compound	system	method	remark	result
Al(CH3)2Cl* → Al(CH3)2* + Cl* on F-precovered Al/Ir-terminated IrAl(110) (9.8 F/nm²)	1.02 nm² surface supercell	rev-vdW-DF2	the layer has a lower arrangement that the search missed; the saddle has no imaginary mode on a rigid slab; the surface itself rearranges; the layer rearranges into a higher form than its reference, and a lower one may exist; the search may have missed a lower arrangement of the layer; may include a further rebuilding of the surface	transition-state Al–Cl bond length for the bond being broken 3.54 Å; q_ads(TS), net Bader charge 0.87 e; zero-point energy correction to the forward activation energy 0.01 eV
the reaction Al(CH3CH(CH2)CH3)2Cl* → Al(CH3CH(CH2)CH3)2* + Cl* on Al/Cu-terminated θ-CuAl2(101)	-	rev-vdW-DF2	-	transition-state Al–Cl bond length for the bond being broken 3.17 Å; magnitude of the imaginary vibrational wavenumber at the saddle point, slab kept rigid 44 cm⁻¹; q_ads(TS), net Bader charge -0.32 e; zero-point energy correction to the forward activation energy -0.01 eV